compound & space group & theory & result \\
\hline
Y2CS & R-3m & HSE06 & formation energy from the elements -1.46 eV per atom \\
pyrochlore Tl2Ru2O7 & - & Meep, on r²SCAN with the gap of HSE06 & wire-grid polarisation extinction ratio for 365 nm light 18.8 dB; WGP transmittance at 365 nm 68 % \\